Computed values

TiAuIn in F$\bar{4}$3m
functional: DFT-r2SCAN
enthalpy of formation: -0.38 eV per atom

D03 NdMg$_3$
functional: DFT-r2SCAN
G: 30.1 GPa
elastic modulus (E): 72 GPa

CaPt(CN)$_2$ in Amm2, compare: mixture
functional: DFT-PBE
volume per atom (PBE): 19.34 Å³ per atom
formation energy (DFT-PBE): -0.360 eV per atom

EuRh$_2$Si$_2$ in I4/mmm
functional: DFT-PBE
calculated energy band gap: 0.00 eV

brucite MDH
functional: r2SCAN+rVV10
volumetric mass density: 2.47 g/cm3
E$_{compound}$ − E$_{competing}$ phases: -21 meV per atom
E$_{coh}$ per atom: 4.35 eV per atom
experimental value: density 2.39 g/cm³ (brucite), cohesive energy 2007 kJ/mol (standard enthalpy of atomization)

RbAuO in I4/mmm
functional: r2SCAN+rVV10
volume per atom: 23.3 Å³ per atom

NaTlPo in Pnma
functional: r2SCAN+rVV10
net magnetization: 0.00 Bohr magnetons per atom

Si$_2$NHCl$_6$ in Cm
functional: DFT-HSE06
calculated energy band gap: 6.76 eV

LiLaNb$_2$O$_7$ in I$\bar{4}$m2
functional: DFT-r2SCAN
enthalpy of formation: -3.08 eV per atom

SrCa$_2$PN in Pnma
functional: DFT-r2SCAN
net magnetization: 0.00 Bohr magnetons per atom

BaSnS2 in P21/c
functional: DFT-HSE06
calculated energy band gap: 1.66 eV
experimental value: band gap 2.4 eV (monoclinic)

Cs$_2$ZnFeO$_4$ in I$\bar{4}$
functional: r2SCAN+U
largest atomic magnetic moment: 3.24 Bohr magnetons
saturation magnetic polarisation J$_s$: 0.32 T
magnitude of the spin polarization at the Fermi level: 100 %
energy of the lowest non-ferromagnetic order relative to the ferromagnetic state: 4 meV per magnetic atom